| compound | symmetry | functional | remark | energy of mixing ΔE_mix (reference states: In₃Bi₂ and In₃Pt₂, both in space group P3̄m1) [meV/atom] |
|---|---|---|---|---|
| In₃BiPt | Cm | HSE06 | doubtful: the cell and its end members may not have kept one structure | 25.35 |